r²SCAN+rVV10 predicts that P4/nmm CuMnAs(001) on I-42m Cu2WS4(001) (remark: this method failed a lab check: work of separation) has an ideal work of separation (W_sep) of 1.04 J m⁻².

r²SCAN+rVV10 predicts that Fm-3m LaMg3(110) on Pm-3m PrB6(111) has an ideal work of separation (W_sep) of 1.72 J m⁻², a shortest nearest-neighbor distance across the interface of 2.39 Å and a ΔΦ (LaMg3 relative to PrB6) of -0.36 eV.

r²SCAN+rVV10 gives a ZrNi3(0001) [P63/mmc]/RbNdSe2(0001) [R-3m] junction (remark: this method failed a lab check: work of separation) an ideal work of separation (W_sep) of 0.35 J m⁻².

r²SCAN+rVV10 gives an Au(100) [Fm-3m]/CuAlO2(01-12) [R-3m] junction (remark: this method failed a lab check: work of separation) an ideal work of separation (W_sep) of 1.06 J m⁻².

r²SCAN+rVV10 gives P213 CoSi(111) on Cmcm BaPdS2(110) (remark: this method failed a lab check: work of separation) an ideal work of separation (W_sep) of 1.69 J m⁻².

r²SCAN+rVV10 gives a Sr2NBr(10-14) [R-3m]/Cu2ZnSiS4(010) [Pmn21] junction an ideal work of separation (W_sep) of 0.72 J m⁻², a shortest nearest-neighbor distance across the interface of 1.81 Å and an interface dipole barrier of -1.36 eV.

r²SCAN+rVV10 predicts that a RuAl(110) [Pm-3m]/PbSe(100) [Fm-3m] junction (remark: this method failed a lab check: work of separation) has an ideal work of separation (W_sep) of 1.66 J m⁻².

r²SCAN+rVV10 gives Cmcm ZrGe2(010) on F-43m ZnSe(110) (remark: this method failed a lab check: work of separation) an ideal work of separation (W_sep) of 1.30 J m⁻².

r²SCAN+rVV10 gives I4/mcm BaTe2(101) on P-4m2 AlInAs2(100) [zincblende (110)] an ideal work of separation (W_sep) of 0.76 J m⁻², a shortest nearest-neighbor distance across the interface of 2.58 Å and an interface dipole barrier of -0.61 eV.

r²SCAN+rVV10 predicts that a Nd2O3(01-11) [P-3m1]/ZrO2(100) [Pca21] junction has an ideal work of separation (W_sep) of 1.70 J m⁻², a shortest nearest-neighbor distance across the interface of 2.04 Å and an interface dipole barrier of -1.18 eV.

r²SCAN+rVV10 gives an Os(0001) [P63/mmc]/MoTe2(001) [P21/m] junction an ideal work of separation (W_sep) of 1.61 J m⁻², a shortest nearest-neighbor distance across the interface of 2.67 Å and a ΔΦ (Os relative to MoTe2) of 0.75 eV.

r²SCAN+rVV10 gives P63/mcm Zr5Si3(10-10) on P-4m2 HgCdTe2(100) [zincblende (110)] (remark: this method failed a lab check: work of separation) an ideal work of separation (W_sep) of 2.25 J m⁻².

r²SCAN+rVV10 gives a HfO2(100) [P42/nmc]/ZnTe(110) [F-43m] junction an ideal work of separation (W_sep) of 0.71 J m⁻², a shortest nearest-neighbor distance across the interface of 1.85 Å and an interface dipole barrier of -1.66 eV.

r²SCAN+rVV10 gives an Ir(111) [Fm-3m]/V3Sn(111) [Pm-3n] junction an ideal work of separation (W_sep) of 5.55 J m⁻², a shortest nearest-neighbor distance across the interface of 2.42 Å and a ΔΦ (Ir relative to V3Sn) of 1.61 eV.

r²SCAN+rVV10 gives a film of Mg(0001) on aluminium diboride-type YB2(10−11) a separation work of 1.66 J m⁻², a W_ad (capped at 2γ_metal) of 1.33 J m⁻², a contact angle (CA) of 0 deg and an interfacial spacing d of 2.17 Å.

r²SCAN+rVV10 gives a SrTiO3(110) [Pm-3m]/YNiSb(110) [F-43m] junction an ideal work of separation (W_sep) of 1.49 J m⁻², a shortest nearest-neighbor distance across the interface of 2.02 Å and an interface dipole barrier of 0.28 eV.